DFT results

DFT (LDA) run on TiMo3STe7 [Pm], Cl substituting for Te (site 1 of 7), 1 in 14 finished: energy of substitution = -0.67 eV
DFT-r2SCAN run on AgCu₂PS₄ [#31], Ti_P center, 1 in every 4 substituted finished: energy of substitution = -2.68 eV
r²SCAN+D3(BJ)-ATM run on stannite-type Cu₂CdSnTe₄, P_Te center, 1 in every 16 substituted finished: energy of substitution = 0.63 eV
DFT-PBEsol run on InAlSe₂ [#9], As_Se center (site 2 of 2), 1 in every 16 substituted finished: energy of substitution = 1.46 eV
DFT-HSE06 run on ZnWO4 [P2/c], Sn substituting for Zn, 1 in 4 finished: energy of substitution = 2.02 eV
DFT-r2SCAN run on Hf₂TaAu [#123], Mo_Ta center, 1 in every 8 substituted finished: energy of substitution = -0.39 eV
SevenNet-l3i5 (machine-learned potential) run on Ca₅Sn₂Sb [#69], Zn_Sn center, 1 in every 8 substituted finished: energy of substitution = 0.96 eV
DFT (LDA) run on Pb7Se2Te5 [P-1], Sn substituting for Pb (site 1 of 4), 1 in 14 (remark: doubtful: it includes the strain energy of another functional's geometry) finished: energy of substitution = 0.22 eV
DFT-r2SCAN run on BaPt₂Al₂ [#67], Sn_Al center (4-fold site), 1 in every 12 substituted finished: energy of substitution = 0.31 eV
DFT-r2SCAN run on BaSrHfZrO6 [P21], Sc substituting for Ba, 1 in 4 (remark: doubtful: it includes the strain energy of another functional's geometry) finished: energy of substitution = 2.22 eV
optB88-vdW run on Ge₅Si₉C₂ [#8], Ga_Si center (site 6 of 9), 1 in every 27 substituted (remark: doubtful: it includes the strain energy of another functional's geometry) finished: energy of substitution = 0.65 eV
AM05 run on monoclinic WO3 [P21/c], Sc substituting for W (site 1 of 2), 1 in 8 (remark: doubtful: it includes the strain energy of another functional's geometry) finished: energy of substitution = 3.44 eV
DFT-r2SCAN run on 2H-MoTe₂ [#194], vanadium substituting for molybdenum, 1 in every 8 substituted (remark: doubtful: it includes the strain energy of another functional's geometry) finished: energy of substitution = 0.03 eV
BEEF-vdW run on Ti2GaN [P63/mmc], Bi substituting for Ti, 1 in 16 (remark: doubtful: it includes the strain energy of another functional's geometry) finished: energy of substitution = 5.32 eV
DFT-r2SCAN run on Sr₂MgTeO₆ [#12], Bi_Sr center, 1 in every 6 substituted finished: energy of substitution = 6.85 eV
DFT-r2SCAN run on YPd₆Sb₄ [#187], Bi_Sb center (6-fold site), 1 in every 12 substituted finished: energy of substitution = 0.62 eV